Calculated properties

## O6ScTeY in P-31c, trigonal, p-type conduction
r2SCAN + SOC results
remark: The holes are so heavy that they may hop rather than move in bands, which the calculation assumes
Seebeck coefficient at 900 K (doping 1e+18 per cm³): 895 μV/K
Seebeck coefficient at 900 K (doping 1e+19 per cm³): 697 μV/K
Seebeck coefficient at 900 K (doping 1e+20 per cm³): 499 μV/K
Seebeck coefficient at 900 K (doping 1e+21 per cm³): 300 μV/K

## Ca2Sb2O7 (calcium pyroantimonate) in Imma, orthorhombic, p-type conduction
r2SCAN + SOC results
Seebeck coefficient at 900 K (doping 1e+18 per cm³): 799 μV/K
Seebeck coefficient at 900 K (doping 1e+19 per cm³): 601 μV/K
Seebeck coefficient at 900 K (doping 1e+20 per cm³): 403 μV/K
Seebeck coefficient at 900 K (doping 1e+21 per cm³): 207 μV/K

## Ba2ClInO3 in P4/nmm, tetragonal, conduction electrons
HSE06 + SOC results
Seebeck coefficient at 900 K (doping 1e+18 per cm³): -527 μV/K
Seebeck coefficient at 900 K (doping 1e+19 per cm³): -332 μV/K
Seebeck coefficient at 900 K (doping 1e+20 per cm³): -158 μV/K

## cubic perovskite rubidium magnesium fluoride, conduction electrons
HSE06 + SOC results
Seebeck coefficient at 900 K (doping 1e+18 per cm³): -539 μV/K
Seebeck coefficient at 900 K (doping 1e+19 per cm³): -342 μV/K
Seebeck coefficient at 900 K (doping 1e+20 per cm³): -159 μV/K

## ordered CuIn0.5Ga0.5Te2 in I-42m, tetragonal, p-type conduction
r2SCAN + SOC results
remark: The undoped crystal's own electrons and holes change the coefficient by 10 μV/K or more up to 10¹⁸ per cm³ at 300 K, up to 10¹⁹ at 600 K and up to 10²⁰ at 900 K, and the second set's often at heavier doping and lower temperature too. Those values, of which some even have their sign reversed, hang on the gap, and on giving electrons and holes the same relaxation time. r2SCAN usually makes a gap too narrow. HSE06 gives these bands a gap of 0.62 eV
Seebeck coefficient at 900 K (doping 1e+18 per cm³): -83 μV/K
Seebeck coefficient at 900 K (doping 1e+19 per cm³): -26 μV/K
Seebeck coefficient at 900 K (doping 1e+20 per cm³): 185 μV/K
Seebeck coefficient at 900 K (doping 1e+21 per cm³): 99 μV/K

## CsFO7P2Si in P2_1, monoclinic, conduction electrons
r2SCAN + SOC results
Seebeck coefficient at 900 K (doping 1e+18 per cm³): -553 μV/K
Seebeck coefficient at 900 K (doping 1e+19 per cm³): -356 μV/K
Seebeck coefficient at 900 K (doping 1e+20 per cm³): -170 μV/K

## C4RhSc3 in C2/m, monoclinic, conduction electrons
r2SCAN + SOC results
remark: The undoped crystal's own electrons and holes change the coefficient by 10 μV/K or more up to 10²¹ per cm³ at 300 K, up to 10²¹ at 600 K and up to 10²¹ at 900 K, and the second set's often at heavier doping and lower temperature too. Those values, of which some even have their sign reversed, hang on the overlap, and on giving electrons and holes the same relaxation time. r2SCAN can close a real gap
Seebeck coefficient at 900 K (doping 1e+18 per cm³): 20 μV/K
Seebeck coefficient at 900 K (doping 1e+19 per cm³): 20 μV/K
Seebeck coefficient at 900 K (doping 1e+20 per cm³): 18 μV/K
Seebeck coefficient at 900 K (doping 1e+21 per cm³): -1 μV/K

## chalcopyrite magnesium silicon phosphide, conduction electrons
r2SCAN + SOC results
Seebeck coefficient at 900 K (doping 1e+18 per cm³): -521 μV/K
Seebeck coefficient at 900 K (doping 1e+19 per cm³): -326 μV/K
Seebeck coefficient at 900 K (doping 1e+20 per cm³): -163 μV/K

## CaPd2F6 in C2/c, holes
r2SCAN + SOC results
remark: The undoped crystal's own electrons and holes change the coefficient by 10 μV/K or more up to 10¹⁹ per cm³ at 900 K, and the second set's often at heavier doping and lower temperature too. Those values hang on the gap, and on giving electrons and holes the same relaxation time. r2SCAN usually makes a gap too narrow. HSE06 gives these bands a gap of 2.71 eV
Seebeck coefficient at 900 K (doping 1e+18 per cm³): 239 μV/K
Seebeck coefficient at 900 K (doping 1e+19 per cm³): 507 μV/K
Seebeck coefficient at 900 K (doping 1e+20 per cm³): 362 μV/K
Seebeck coefficient at 900 K (doping 1e+21 per cm³): 163 μV/K

## β-zinc oxalate, conduction electrons
r2SCAN + SOC results
Seebeck coefficient at 900 K (doping 1e+18 per cm³): -844 μV/K
Seebeck coefficient at 900 K (doping 1e+19 per cm³): -646 μV/K
Seebeck coefficient at 900 K (doping 1e+20 per cm³): -448 μV/K
Seebeck coefficient at 900 K (doping 1e+21 per cm³): -249 μV/K

## CaLa2O4 in Pnma, electrons
r2SCAN + SOC results
Seebeck coefficient at 900 K (doping 1e+18 per cm³): -670 μV/K
Seebeck coefficient at 900 K (doping 1e+19 per cm³): -472 μV/K
Seebeck coefficient at 900 K (doping 1e+20 per cm³): -276 μV/K
Seebeck coefficient at 900 K (doping 1e+21 per cm³): -95 μV/K

## MgNb2O6 (magnesium niobate) in P4_2/mnm, tetragonal, conduction electrons
HSE06 + SOC results
Seebeck coefficient at 900 K (doping 1e+18 per cm³): -761 μV/K
Seebeck coefficient at 900 K (doping 1e+19 per cm³): -563 μV/K
Seebeck coefficient at 900 K (doping 1e+20 per cm³): -364 μV/K
Seebeck coefficient at 900 K (doping 1e+21 per cm³): -167 μV/K

## PdPS (palladium phosphide sulfide) in Pbcn, orthorhombic, conduction electrons
HSE06 + SOC results
Seebeck coefficient at 900 K (doping 1e+18 per cm³): -726 μV/K
Seebeck coefficient at 900 K (doping 1e+19 per cm³): -528 μV/K
Seebeck coefficient at 900 K (doping 1e+20 per cm³): -330 μV/K
Seebeck coefficient at 900 K (doping 1e+21 per cm³): -144 μV/K

## CaBe2As2 in P-3m1, electrons
HSE06 + SOC results
Seebeck coefficient at 900 K (doping 1e+18 per cm³): -701 μV/K
Seebeck coefficient at 900 K (doping 1e+19 per cm³): -512 μV/K
Seebeck coefficient at 900 K (doping 1e+20 per cm³): -315 μV/K
Seebeck coefficient at 900 K (doping 1e+21 per cm³): -125 μV/K

## AsInPt5 in P4/mmm, tetragonal, conduction electrons
HSE06 + SOC results
Seebeck coefficient at 900 K (doping 1e+18 per cm³): -6 μV/K
Seebeck coefficient at 900 K (doping 1e+19 per cm³): -6 μV/K
Seebeck coefficient at 900 K (doping 1e+20 per cm³): -7 μV/K
Seebeck coefficient at 900 K (doping 1e+21 per cm³): -17 μV/K

## Li2CN2 (lithium carbodiimide) in I4/mmm, tetragonal, p-type conduction
r2SCAN + SOC results
Seebeck coefficient at 900 K (doping 1e+18 per cm³): 770 μV/K
Seebeck coefficient at 900 K (doping 1e+19 per cm³): 572 μV/K
Seebeck coefficient at 900 K (doping 1e+20 per cm³): 374 μV/K
Seebeck coefficient at 900 K (doping 1e+21 per cm³): 187 μV/K

## CsSbClF3 in I-42m, holes
r2SCAN + SOC results
Seebeck coefficient at 900 K (doping 1e+18 per cm³): 694 μV/K
Seebeck coefficient at 900 K (doping 1e+19 per cm³): 495 μV/K
Seebeck coefficient at 900 K (doping 1e+20 per cm³): 296 μV/K
Seebeck coefficient at 900 K (doping 1e+21 per cm³): 80 μV/K

## CdZnSe2 in Cm, electrons
r2SCAN + SOC results
Seebeck coefficient at 900 K (doping 1e+18 per cm³): -365 μV/K
Seebeck coefficient at 900 K (doping 1e+19 per cm³): -182 μV/K
Seebeck coefficient at 900 K (doping 1e+20 per cm³): -63 μV/K

## Sr2InNbO6 in P21/c, electrons
HSE06 + SOC results
Seebeck coefficient at 900 K (doping 1e+18 per cm³): -817 μV/K
Seebeck coefficient at 900 K (doping 1e+19 per cm³): -619 μV/K
Seebeck coefficient at 900 K (doping 1e+20 per cm³): -422 μV/K
Seebeck coefficient at 900 K (doping 1e+21 per cm³): -235 μV/K

## Ba3Nb2O9Sr in P-3m1, trigonal, conduction electrons
r2SCAN + SOC results
Seebeck coefficient at 900 K (doping 1e+18 per cm³): -780 μV/K
Seebeck coefficient at 900 K (doping 1e+19 per cm³): -582 μV/K
Seebeck coefficient at 900 K (doping 1e+20 per cm³): -383 μV/K
Seebeck coefficient at 900 K (doping 1e+21 per cm³): -185 μV/K

## Rb2Se2Te in Cmc2_1, orthorhombic, conduction electrons
r2SCAN + SOC results
remark: The undoped crystal's own electrons and holes change the coefficient by 10 μV/K or more up to 10¹⁸ per cm³ at 900 K, and the second set's often at heavier doping and lower temperature too. Those values hang on the gap, and on giving electrons and holes the same relaxation time. r2SCAN usually makes a gap too narrow. HSE06 gives these bands a gap of 1.41 eV
Seebeck coefficient at 900 K (doping 1e+18 per cm³): -546 μV/K
Seebeck coefficient at 900 K (doping 1e+19 per cm³): -433 μV/K
Seebeck coefficient at 900 K (doping 1e+20 per cm³): -238 μV/K
Seebeck coefficient at 900 K (doping 1e+21 per cm³): -86 μV/K

## CaO2Zn in P3_121, trigonal, p-type conduction
r2SCAN + SOC results
remark: The holes are so heavy that they may hop rather than move in bands, which the calculation assumes
Seebeck coefficient at 900 K (doping 1e+18 per cm³): 888 μV/K
Seebeck coefficient at 900 K (doping 1e+19 per cm³): 690 μV/K
Seebeck coefficient at 900 K (doping 1e+20 per cm³): 491 μV/K
Seebeck coefficient at 900 K (doping 1e+21 per cm³): 293 μV/K

## InN (indium(III) nitride) in F-43m, cubic, conduction electrons
HSE06 + SOC results
Seebeck coefficient at 900 K (doping 1e+18 per cm³): -192 μV/K
Seebeck coefficient at 900 K (doping 1e+19 per cm³): -129 μV/K

## ordered LiTa0.25Nb0.75O3 in R3, rhombohedral, p-type conduction
r2SCAN + SOC results
Seebeck coefficient at 900 K (doping 1e+18 per cm³): 901 μV/K
Seebeck coefficient at 900 K (doping 1e+19 per cm³): 703 μV/K
Seebeck coefficient at 900 K (doping 1e+20 per cm³): 505 μV/K
Seebeck coefficient at 900 K (doping 1e+21 per cm³): 308 μV/K

## cubic Ca2Sn in Fm-3m, electrons
r2SCAN + SOC results
remark: The undoped crystal's own electrons and holes change the coefficient by 10 μV/K or more up to 10¹⁹ per cm³ at 900 K, and the second set's often at heavier doping and lower temperature too. Those values hang on the gap, and on giving electrons and holes the same relaxation time. r2SCAN usually makes a gap too narrow. HSE06 gives these bands a gap of 0.93 eV
Seebeck coefficient at 900 K (doping 1e+18 per cm³): -395 μV/K
Seebeck coefficient at 900 K (doping 1e+19 per cm³): -411 μV/K
Seebeck coefficient at 900 K (doping 1e+20 per cm³): -250 μV/K
Seebeck coefficient at 900 K (doping 1e+21 per cm³): -97 μV/K

## ReO3-type aluminum trifluoride, p-type conduction
r2SCAN + SOC results
Seebeck coefficient at 900 K (doping 1e+18 per cm³): 895 μV/K
Seebeck coefficient at 900 K (doping 1e+19 per cm³): 697 μV/K
Seebeck coefficient at 900 K (doping 1e+20 per cm³): 499 μV/K
Seebeck coefficient at 900 K (doping 1e+21 per cm³): 301 μV/K

## B-Ta2O5 in C2/c, holes
HSE06 + SOC results
Seebeck coefficient at 900 K (doping 1e+18 per cm³): 819 μV/K
Seebeck coefficient at 900 K (doping 1e+19 per cm³): 621 μV/K
Seebeck coefficient at 900 K (doping 1e+20 per cm³): 423 μV/K
Seebeck coefficient at 900 K (doping 1e+21 per cm³): 232 μV/K

## As3CuO8 in C2/m, monoclinic, p-type conduction
r2SCAN + SOC results
remark: The undoped crystal's own electrons and holes change the coefficient by 10 μV/K or more up to 10²⁰ per cm³ at 300 K, up to 10²¹ at 600 K and up to 10²¹ at 900 K, and the second set's often at heavier doping and lower temperature too. Those values, of which some even have their sign reversed, hang on the gap, and on giving electrons and holes the same relaxation time. r2SCAN usually makes a gap too narrow. HSE06 gives these bands a gap of 0.96 eV; The holes are so heavy that they may hop rather than move in bands, which the calculation assumes
Seebeck coefficient at 900 K (doping 1e+18 per cm³): -121 μV/K
Seebeck coefficient at 900 K (doping 1e+19 per cm³): -120 μV/K
Seebeck coefficient at 900 K (doping 1e+20 per cm³): -118 μV/K
Seebeck coefficient at 900 K (doping 1e+21 per cm³): -18 μV/K

## F5InMg in C2/c, monoclinic, p-type conduction
HSE06 + SOC results
remark: The holes are so heavy that they may hop rather than move in bands, which the calculation assumes
Seebeck coefficient at 900 K (doping 1e+18 per cm³): 894 μV/K
Seebeck coefficient at 900 K (doping 1e+19 per cm³): 696 μV/K
Seebeck coefficient at 900 K (doping 1e+20 per cm³): 498 μV/K
Seebeck coefficient at 900 K (doping 1e+21 per cm³): 301 μV/K

## H5PdRb3 in P4/mbm, tetragonal, conduction electrons
r2SCAN + SOC results
Seebeck coefficient at 900 K (doping 1e+18 per cm³): -770 μV/K
Seebeck coefficient at 900 K (doping 1e+19 per cm³): -572 μV/K
Seebeck coefficient at 900 K (doping 1e+20 per cm³): -374 μV/K
Seebeck coefficient at 900 K (doping 1e+21 per cm³): -180 μV/K

## ZnSnAs2 (zinc tin arsenide) in R3m, rhombohedral, p-type conduction
HSE06 + SOC results
Seebeck coefficient at 900 K (doping 1e+18 per cm³): -63 μV/K
Seebeck coefficient at 900 K (doping 1e+19 per cm³): 6 μV/K
Seebeck coefficient at 900 K (doping 1e+20 per cm³): 176 μV/K
Seebeck coefficient at 900 K (doping 1e+21 per cm³): 77 μV/K

## InGa3O6 in Cm, electrons
HSE06 + SOC results
Seebeck coefficient at 900 K (doping 1e+18 per cm³): -467 μV/K
Seebeck coefficient at 900 K (doping 1e+19 per cm³): -272 μV/K
Seebeck coefficient at 900 K (doping 1e+20 per cm³): -106 μV/K